When an In atom (with a share of the trapped electrons; neighbours O at 2.15, 2.23 and 2.40 Å; nearest metal Zn at 2.63 Å; 3.1 Å from the defect) at interstitial H (charge -1; as a hydroxyl; nearest metals Zn at 2.4 Å, Zn at 2.5 Å, Zn at 2.6 Å, In at 3.1 Å and Ga at 3.3 Å) in low-density a-InGaZnO₄ model with ρ = 5.24 g·cm⁻³ is calculated with DFT-r2SCAN (remark: a learned potential made the glass; metals trap two of the electrons, and in HSE06 such forms are almost never as stable as charge +1; includes a lasting rearrangement of the glass), the gain of s electrons in the atom's sphere (relative to the same atom without the defect) is 0.24.